Calculated properties

| compound | space group | system | functional | remark | result |
|---|---|---|---|---|---|
| o-Hf0.5Zr0.5O2 layer with a TiN(111) electrode on each side | - | O atom (bonded to 2 Hf at 2.02 to 2.07 Å and 1 Zr at 2.14 Å; 3.5 Å into the orthorhombic Hf0.5Zr0.5O2 from the electrode's outer plane that the polarization points away from) in a stack | PBEsol ΔSCF on r²SCAN geometries | atoms' shifts narrowly missed their lab check; one small model of the interface; the stack's own moments are left out; the oxide's binding energies are probably too high | O 1s BE (vs. EF, calibrated to one measured line) 531.35 eV |
| the gas-phase reaction Pd(PMe3)4 → Pd(PMe3)3 + PMe3 | - | - | a collision-limit estimate on ωB97M-V//PBE0-D3(BJ) | not checked against measurements; at the collision or kT/h limit | log10 of the upper limit to the high-pressure-limit rate constant (s⁻¹) at 300 °C 13.1 |
| Si(100)-(2×1) with Cl-saturated dimers (1 Cl on each dimer Si) | - | one impact of a neutral 5 eV Cl atom, incident along the normal, aimed at a point 0.1 Å from the highest Si atom, on a line that passes 0.75 Å from Cl 1.9 Å above the top and 0.10 Å from Si at the top, slab at 0 K | r²SCAN molecular dynamics | not checked against measurements; one trajectory, not a mean | relaxed depth of the Cl that stays (below the host's highest atom, negative above it) -2.2 Å; number of the slab's bonds left broken (between the atoms that remain, after relaxing) 1; number of new bonds in the slab (between the atoms that remain, after relaxing) 0.00 |
| copper | Fm-3m, #225 | strained along the (111) plane normal, no lateral cell relaxation | DFT (r2SCAN) | - | small-strain constrained modulus 285 GPa |
| reaction TiBr4* → TiBr3* + Br* on Si-terminated C54-TiSi2(111) precovered with 8.8 Br per nm² | - | slab area 1.36 × 10⁻¹⁴ cm² per cell | RPBE//rev-vdW-DF2 | the layer has a lower arrangement that the search missed; the barrier may be too high, as the path starts above the reactants' lowest state; the surface itself rearranges; the layer rearranges into a higher form than its reference, and a lower one may exist; the search may have missed a lower arrangement of the layer; may include a further rebuilding of the surface; the layer is metastable; DFT didn't follow the whole path; it binds differently on the clean surface | change in apparent activation energy relative to the clean surface, both measured from the gas phase 3.43 eV |
| AlMe3 adsorbed on bare Ge(100), with buckled dimers (p(2×2)) | - | molecular adsorption, coverage 0.78 nm⁻² | RPBE-D3//r²SCAN+rVV10 | the same calculation in r2SCAN+rVV10 missed its lab check; counts from the monomer, though the vapour can be largely dimers; at best metastable, as a reacted form is lower in r2SCAN+rVV10 | adsorption energy (negative if bound) -0.46 eV |
| hafnium oxide | P21/c, #14 | baddeleyite type, a < b < c, β = 100°, shear plane (011), shear direction [-100], all other σij = 0 | DFT-PBEsol | not checked against measurements; the functionals may not fail in the same way | γ_eng at τ_peak 16.9 % |
| amorphous Al2O3 with 7.2 OH per nm² | - | reaction O-H* + Si(nPr)Cl3 → O-Si(nPr)Cl2* + HCl (Si(nPr)Cl3 = trichloro(propyl)silane), 1.11 nm² cell, gas at 10 Pa | transition-state theory on ωB97M-V//r²SCAN+rVV10 | r2SCAN+rVV10 missed its lab check on sticking probabilities; includes a surface proton's move; one patch of a glass that a learned potential made; other bonds change too; the slab has a lower form | log10 of the net rate per site in s⁻¹ at 150 °C, ignoring competing reactions 4.3; log10 of the net rate per site in s⁻¹ at 250 °C, ignoring competing reactions 4.2; log10 of the net rate per site in s⁻¹ at 350 °C, ignoring competing reactions 3.8; log10 of the net rate per site in s⁻¹ at 450 °C, ignoring competing reactions 3.1 |